Computed values

[r2SCAN meta-GGA] Lu2Sr2O5 (P4/mmm): enthalpy of formation = -3.3 eV atom⁻¹
[SOGGA] SnCu2Zr (P6_3/mmc), -2.4% isotropic strain within the (0001) plane: volume = 16 Å³/atom
[MGGAC] Mg3Cd3S4Se2 (C2/m) (remark: doubtful): electron effective mass = 0.31 m0
[r2SCAN meta-GGA] YCa2Se3 (P-3m1): bulk modulus B0 = 61 GPa
[r²SCAN+D3(BJ)-ATM] C4H6N4O3S2 (P-1), under 3 GPa (remark: doubtful): directional harmonic mean hole mass ⟨1/mh*⟩⁻¹ = 4.594 m0
[HSE06 hybrid DFT] La2MgSiO6 (R-3), -2.4% isotropic strain within the (0001) plane: strain component in the direction normal to (0001) = 1.434 %
[GFN1-xTB (tight binding)] SC16 gallium arsenide, uniaxial strain ∥ [111]: -3%: E_strain = 5.304 meV atom⁻¹, uniaxial stress σ (positive in tension) = -2.541 GPa
[r²SCAN+D3(BJ)] VMoSe4 (Cm): ⟨d⟩ from the V site to its 6 NNs = 2.476 angstrom
[r2SCAN meta-GGA] CaWO4 (I41/a): enthalpy of formation = -2.9 eV atom⁻¹; vs experiment: formation enthalpy -1645.2 kJ/mol (scheelite, 298 K)
[DFT-LDA] RbCuC2 (P42/mmc) (remark: doubtful: it relaxed to a cell whose proportions differ from the given one's by over 8%): calculated Eg (direct) = 1.513 eV
[r²SCAN+D3(BJ)] GaIn3Se3S (Cm): electron effective mass = 0.14 m0
[rMS-RPBEl] SnSiAs2 (I-42d): enthalpy of formation = 0.1 eV atom⁻¹
[r2SCAN meta-GGA] Sc6O (P-31m): volume = 21 Å³/atom
[r2SCAN meta-GGA] Ni4AlCo3 (P2/m): density of states within about 0.2 eV of the Fermi energy = 0.876 states/eV per atom, spin polarization P close to the Fermi level = -63.19 %, maximum local spin moment = 1.841 μB
[HSE06+D3] lead tetrafluoride (PbF4) (C2/c): calculated band gap = 2.8 eV
[PBEsol+SOC] β-USi2 (P6/mmm), +3% biaxial strain in the (10-10) plane, other dimensions held: calculated band gap = 0.0 eV